Calculated properties

The reaction SiH2Cl2(g) → SiH2Cl* + Cl* (dissociative adsorption) at the two atoms of one dimer (bare Si and bare Si) on otherwise Cl-covered Si(001) with a (2×1) reconstruction (2.36 nm² cell) was studied in transition-state theory on r2SCAN+rVV10 (remark: this method missed its lab check on barriers), where its log10 r (r in s⁻¹ per free site), from the gas phase at 1 Torr and 400 °C equals 4.3, its log10 r (r in s⁻¹ per free site), from the gas phase at 1 Torr and 600 °C equals 3.7, its log10 r (r in s⁻¹ per free site), from the gas phase at 1 Torr and 800 °C equals 3.3, its log10 r (r in s⁻¹ per free site), from the gas phase at 1 Torr and 1000 °C equals 3.0, its log₁₀ of the first-order rate constant for reaction from the adsorbed state, in s⁻¹, at 400 °C equals 11.3 and its log₁₀ of the first-order rate constant for reaction from the adsorbed state, in s⁻¹, at 600 °C equals 11.6.